DFT results

At the DFT (r2SCAN) level, TaN [P-6m2] (WC-type structure, in tension along [2-1-13], other stresses relaxed) (remark: past the first instability in r2SCAN) shows an ε_trans (⊥ load, ⊥ [01-10]) at ε_axial = +15% of -3.2 %, an ε_trans (⊥ load, ⊥ [01-10]) at ε_axial = +17.5% of -3.8 %, an ε_trans (⊥ load, ⊥ [01-10]) at ε_axial = +20% of -4.4 % and an ε_trans (⊥ load, ⊥ [01-10]) at ε_axial = +22.5% of -4.9 %. According to DFT (r2SCAN), AlAs [F-43m] (in compression along [111], other stresses relaxed) has a transverse strain ε_[1-10] under an applied compressive strain of 0.8% of 0.2 %, a transverse strain ε_[1-10] under an applied compressive strain of 2% of 0.4 %, a transverse strain ε_[1-10] under an applied compressive strain of 4% of 0.8 %, a transverse strain ε_[1-10] under an applied compressive strain of 6% of 1.3 %, a transverse strain ε_[1-10] under an applied compressive strain of 8% of 1.8 % and a transverse strain ε_[1-10] under an applied compressive strain of 10% of 2.3 %. According to DFT (r2SCAN), BAs [F-43m] (under a constant hydrostatic pressure of 8 GPa, in tension along [111], other stresses relaxed, stress and strain counted from the hydrostatic state) has a [1-10] lateral strain at a longitudinal tensile strain of 15% of -1.0 %, a [1-10] lateral strain at a longitudinal tensile strain of 17.5% of -1.1 %, a [1-10] lateral strain at a longitudinal tensile strain of 18.8% of -1.1 % and a [1-10] lateral strain at a longitudinal tensile strain of 20% of -1.1 %. At the DFT-PBEsol level, trinickel aluminide [No. 221] (L1_2 structure, uniaxial tension along [100], all other stress components relaxed) (remark: past the first instability in PBEsol) shows a [010] lateral strain at a longitudinal tensile strain of 12.5% of -3.6 %, a [010] lateral strain at a longitudinal tensile strain of 15% of -4.0 %, a [010] lateral strain at a longitudinal tensile strain of 17.5% of -4.4 %, a [010] lateral strain at a longitudinal tensile strain of 20% of -4.7 %, a [010] lateral strain at a longitudinal tensile strain of 22.5% of -5.1 % and a [010] lateral strain at a longitudinal tensile strain of 25% of -5.3 %. According to DFT (r2SCAN), an ordered alloy formed by replacing 1 out of every 32 Ge atoms with Si in germanium [No. 227] (electrically neutral I-43m cell of Ge31Si, tensile test along [111], fully relaxed apart from the imposed strain) has a [1-10] lateral strain at a longitudinal tensile strain of 15% of -1.2 %, a [1-10] lateral strain at a longitudinal tensile strain of 17.5% of -1.3 % and a [1-10] lateral strain at a longitudinal tensile strain of 20% of -1.3 %. According to DFT (r2SCAN), pentatitanium trisilicide [No. 193] (Mn5Si3-type crystal, [0001] tensile test, cell otherwise free to relax) (remark: run without spin, though a magnetic state lies lower at the highest stress; past the first instability in r2SCAN) has an ε_trans (⊥ load, ⊥ [2-1-10]) at ε_axial = +25% of -3.4 % and an ε_trans (⊥ load, ⊥ [2-1-10]) at ε_axial = +27.5% of -4.0 %. According to DFT (r2SCAN), an ordered alloy formed by replacing 1 out of every 16 W atoms with Ti in tungsten [No. 229] (neutral W15Ti supercell, space group Pm-3m, uniaxial tension along [100], transverse stresses relaxed) has a [010] lateral strain at a longitudinal tensile strain of 15% of -4.2 %, a [010] lateral strain at a longitudinal tensile strain of 16.4% of -4.7 %, a [010] lateral strain at a longitudinal tensile strain of 17.5% of -5.0 %, a [010] lateral strain at a longitudinal tensile strain of 18.8% of -5.5 % and a [010] lateral strain at a longitudinal tensile strain of 20% of -6.0 %. According to DFT (r2SCAN), GaP [P63mc] (wurtzite structure, in tension along [0001], other stresses relaxed) has an ε_trans (⊥ load, ⊥ [2-1-10]) at ε_axial = +1% of -0.2 %, an ε_trans (⊥ load, ⊥ [2-1-10]) at ε_axial = +2.5% of -0.4 %, an ε_trans (⊥ load, ⊥ [2-1-10]) at ε_axial = +5% of -0.6 %, an ε_trans (⊥ load, ⊥ [2-1-10]) at ε_axial = +7.5% of -0.9 %, an ε_trans (⊥ load, ⊥ [2-1-10]) at ε_axial = +10% of -1.0 % and an ε_trans (⊥ load, ⊥ [2-1-10]) at ε_axial = +12.5% of -1.1 %. According to DFT (r2SCAN), beryllium telluride [No. 216] (under [110] uniaxial tensile stress) has a [001] lateral strain at a longitudinal tensile strain of 15% of -6.1 %, a [001] lateral strain at a longitudinal tensile strain of 17.5% of -7.2 %, a [001] lateral strain at a longitudinal tensile strain of 20% of -8.3 %, a [001] lateral strain at a longitudinal tensile strain of 22.5% of -9.3 %, a [001] lateral strain at a longitudinal tensile strain of 25% of -10.4 % and a [001] lateral strain at a longitudinal tensile strain of 27.5% of -11.4 %. At the DFT (r2SCAN) level, TiO2 [P42/mnm] (rutile-type structure, in tension along [001], other stresses relaxed) (remark: past the first instability in r2SCAN) shows an ε_trans (⊥ load, ⊥ [100]) at ε_axial = +30% of -7.2 %, an ε_trans (⊥ load, ⊥ [100]) at ε_axial = +32.5% of -7.4 %, an ε_trans (⊥ load, ⊥ [100]) at ε_axial = +35% of -7.7 %, an ε_trans (⊥ load, ⊥ [100]) at ε_axial = +37.5% of -7.9 %, an ε_trans (⊥ load, ⊥ [100]) at ε_axial = +40% of -8.0 % and an ε_trans (⊥ load, ⊥ [100]) at ε_axial = +42.5% of -8.2 %. According to DFT (r2SCAN), molybdenum disilicide [No. 180] (C40 structure, uniaxial tension along [10-10], all other stress components relaxed) (remark: treated as a metal, though r2SCAN gives it a small gap) has an ε_trans (⊥ load, ⊥ [-12-10]) at ε_axial = +13.9% of -3.3 %, an ε_trans (⊥ load, ⊥ [-12-10]) at ε_axial = +15% of -3.7 %, an ε_trans (⊥ load, ⊥ [-12-10]) at ε_axial = +16.2% of -4.0 % and an ε_trans (⊥ load, ⊥ [-12-10]) at ε_axial = +17.5% of -4.5 %. According to DFT (r2SCAN), an ordered alloy formed by replacing 1 out of every 16 Cu atoms with Bi in copper [No. 225] (neutral Cu15Bi cell with Im-3m symmetry, [110] tension, lateral contraction and shears free to relax) has an ε_trans (⊥ load, ⊥ [001]) at ε_axial = +1% of 0.1 %, an ε_trans (⊥ load, ⊥ [001]) at ε_axial = +2.5% of 0.4 %, an ε_trans (⊥ load, ⊥ [001]) at ε_axial = +5% of 0.8 %, an ε_trans (⊥ load, ⊥ [001]) at ε_axial = +6.2% of 1.1 %, an ε_trans (⊥ load, ⊥ [001]) at ε_axial = +6.9% of 1.3 % and an ε_trans (⊥ load, ⊥ [001]) at ε_axial = +7.5% of 1.5 %.